Calculated properties

[HSE06 under pressure (with r2SCAN's cells and pressures)] ScAl3C3 (space group Pbca, #61): dE_g/d ln V of the lowest direct gap (HSE06) = 0.84 eV